Computed values

We ran r2SCAN on r2SCAN+rVV10 geometries on a Mo atom (bonded to 5 Cl, and to O of the surface) of intact adsorbed MoCl5 on (101) face of alpha-cristobalite SiO2 with 2.4 O-bound trimethylsilyl groups and 2.4 OH groups per square nanometre (surface concentration Γ = 0.61 nm⁻²) (remark: one of several forms of this termination; less sure, as electrons probably drifted into a level that the hole pulls down) and found that its q_Bader(Mo) with the core hole (hole charge included) is 1.73 e, its site-resolved Mo spin moment after core-hole creation is 0.86 μB and its number of electrons gained by the adsorbate on core-hole formation from Bader analysis, which overestimates the charge transfer is 0.56.
When a Pca2_1 HfO2 (001) slab in vacuum (4 cation layers) (polar along c, 1×2 lateral cell, O²⁻ excess on the positive face and equal deficit on the negative face, each 1 per 52 Å²) is calculated with r2SCAN+rVV10 (remark: not checked against measurements; it may have no barrier to the lower form; rough, as the bare film leaves this phase; only metastable), the reaction energy per pair of charges placed on the surfaces, relative to the clean slab (negative if favourable) is 2.544 eV.
We ran G0W0@ωB97X-D3(BJ)//ωB97X-D3(BJ) on gaseous TiCp(OMe) (name: (cyclopentadienyl)(methoxo)titanium) (remark: not checked against measurements) and found that its binding energy of occupied level 13 counted down from the HOMO, degenerate levels counted once is 22.5 eV, its binding energy of occupied level 14 counted down from the HOMO, degenerate levels counted once is 26.9 eV and its binding energy of occupied level 15 counted down from the HOMO, degenerate levels counted once is 29.5 eV.
When charge-compensated Sc-doped tetragonal HfO2 (P42/nmc) with Sc on 12.5% of cation sites and vacancies on 3.12% of O sites (Hf28Sc4O62 SQS supercell, one configuration, matched to the polar phase's (001) plane at 0% biaxial strain, own lowest-energy orientation) is calculated with r2SCAN (remark: the same calculation in r2SCAN+rVV10 missed its lab check; the tetragonal cell is distorted, and is tetragonal only on average), the direction-averaged clamped-strain static permittivity is 31.9, the static permittivity normal to the film at fixed strain, with its fourfold axis in the film's plane is 33.3, the lowest principal static κ at fixed strain is 19.6, the intermediate principal static dielectric constant (strain-clamped) is 33.4 and the largest eigenvalue of the static dielectric tensor at fixed strain is 42.7.
We ran optB88-vdW//rev-vdW-DF2 on CH3C(CH)(O)O(ads) on Ir(100) (remark: the same calculation in rev-vdW-DF2 missed its lab check) and found that its formation energy relative to CH4(g), H2O(g) and H2(g) is 2.75 eV.
When interstitially incorporated Pt in amorphous Ni50Zr50 (initial guess: largest voids, structure relaxed, mean across sites) is calculated with r2SCAN (remark: a learned potential made the glass), the QTAIM charge of Pt at the equilibrium position is -1.73 e, the Bader volume of Pt at its equilibrium site is 24.0 Å³, the Pt magmom, relaxed site is 0 μB and the d_NN of Pt at its relaxed site is 2.59 Å.
When substitutional Hg on the Ti site (Hg(Ti)) in rutile (TiO2) (charge -1, spin 1/2, about Ci symmetry, nucleus: Hg with 6 O at 2.11 to 2.31 Å, part of the defect and with the most spin) is calculated with r2SCAN on HSE06 geometries (remark: this charge is never the stable one), the atomic spin population (Voronoi partitioning) is 0.234 electrons.
When the reaction NH2* → NH* + H* (ligand's decomposition on a metal; following NH3 → NH2* + H) on bare Al(111) facet (1.10 nm² surface cell) is calculated with transition-state theory on r2SCAN+rVV10 (remark: not checked against measurements), the log₁₀ of the first-order rate constant for barrier crossing at 100 °C, in s⁻¹ is -1.0, the log₁₀ of the first-order rate constant for barrier crossing at 200 °C, in s⁻¹ is 2.0, the log₁₀ of the first-order rate constant for barrier crossing at 300 °C, in s⁻¹ is 3.9 and the log₁₀ of the first-order rate constant for barrier crossing at 400 °C, in s⁻¹ is 5.3.
When planar-constrained hexagonal h-AlN with 8.33% of the cations replaced by Y (ε_xx = ε_yy = +3% referred to the wurtzite phase's (0001) plane, one SQS realization, Al44Y4N48) is calculated with PBEsol (remark: the same calculation in HSE06 missed its lab check), the calculated electronic band gap (counting any defect levels) is 2.68 eV.
When substitutional Sr on the Hf site next to a H interstitial defect (Sr(Hf)–H(i)) in ZrHfO4 (Pc) (polar orthorhombic phase, Hf and Zr in alternate (001) planes, charge -3, atom: O with 2 Zr at 2.04 to 2.23 Å, 1 Hf at 2.12 Å, 1 Sr at 2.36 Å and 2 O at 2.38 to 2.39 Å, 2.3 Å from the defect) is calculated with r2SCAN ΔSCF (remark: such values missed their lab check), the O 1s core-level shift relative to the same site in the perfect crystal is -0.64 eV, the O 1s core-level binding energy shift relative to the average over O sites in the perfect crystal is -0.86 eV, the initial-state contribution to the O 1s core-level shift relative to the same site in the perfect crystal is -0.62 eV and the screening contribution to the O 1s binding-energy shift with respect to the corresponding site in the pristine crystal is -0.02 eV.
When an In atom (bonded to 4 O; 2.79 Å from the defect) at interstitial H (charge -1; as a hydroxyl; nearest metals In at 2.4 Å, In at 2.7 Å, In at 2.8 Å, In at 2.8 Å and Zn at 3.2 Å) in amorphous In-Zn-O with In:Zn = 5:1 is calculated with r2SCAN (remark: such values missed their lab check, which had only other elements; a learned potential made the glass; it may ionize in a larger cell; metals trap two of the electrons, and in HSE06 such forms are almost never as stable as charge +1; includes a lasting rearrangement of the glass), the ¹¹⁵In quadrupole coupling C_Q (eQV_zz/h) is 418 MHz and the EFG asymmetry parameter η is 0.57.
When an O atom (bonded to 3 Ga; 3.28 Å from the defect) at an O vacancy (charge 0; the missing O was bonded to 3 Ga; nearest metals Ga at 1.4 Å, Ga at 1.8 Å, Ga at 2.2 Å, Ga at 2.8 Å and Ga at 3.0 Å) in Ga2O3 with an amorphous structure is calculated with LAK on r2SCAN geometries (remark: such values missed their lab check; a learned potential made the glass), the C_Q (e²qQ/h) of ¹⁷O is 5.41 MHz.
We ran B3LYP-D4/C-PCM on the transition state of the second step of aqueous silicon–nitrogen bond cleavage by OH⁻ in the silicon nitride model compound Si(OH)3–NHSiH3 (no further explicit waters, etchant at 1 mol/L, associative path; at this point: Si-N breaks and H transfer) and found that its Si–N distance to the leaving group is 2.483 Å and its imaginary frequency magnitude is 219 cm-1.
When the gas-phase ion-pair formation e⁻ + PtMe3(NH2) → PtMe3⁺ + NH2⁻ + e⁻ is calculated with r2SCAN-D4//ωB97X-D3(BJ) (remark: not checked against measurements), the thermochemical threshold at 0 K is 8.43 eV.
We ran HSE06 on r2SCAN geometries on an ordered alloy with O on 1 of 16 Ge sites in Ge (Fd-3m) (charge-neutral Ge15O supercell, space group Imm2, [111] tensile loading, all other stresses zero) (remark: not checked against measurements; a rough estimate, from a coarse k-mesh; the cell distorts with no load, and only one orientation of that was followed; earlier instabilities weren't tested) and found that its estimated ideal tensile strength σ_ideal at the r2SCAN peak-stress strain is 11.7 GPa.
We ran ωB97M-V/C-PCM//B3LYP-D4 on OH⁻ attack on a Ga(OH)2(H2O)-AsH2 cluster representing GaAs with Ga–As bond rupture in aqueous medium (3 more waters included explicitly, 1 mol dm⁻³ etchant, proceeds by hydrolysis) (remark: this method missed its lab check; includes the metal's uptake of water; the metal may hold too few waters) and found that its ΔG(INT) relative to reactants at infinite separation, bond broken, no new group other than water on the metal, 25 °C is 0.9 kJ/mol.